TaNbC (P3m1), (11-20) surface, 4.7 Å film by PBE → specific surface energy 3.15 J/m^2